Calculated properties

* dicalcium cuprate (Ca2CuO3) in #71, (001) surface plane, 6.0 Å thick: DFT (PBEsol) mean nearest-neighbour distance 2.075 angstrom, film thickness t from the outermost nuclear positions 3.866 angstrom, minimum interatomic distance 1.890 angstrom
* Ba2SrCaZr4O12 in #139: DFT-LDA (remark: doubtful) hole effective mass mh* harmonically averaged over directions 1.234 m_e
* AgO4I(100) slab in #121, 7.8 Å thick: HSE06 hybrid DFT CBM depth below vacuum 5.94 eV
* Mg4SSe3 in R3m, neutral Mg vacancy (site 2 of 4), 32-atom cell: revPBE net spin magnetization integrated over the cell 2 μB, highest spin magnetic moment among all atomic sites 0.541 μB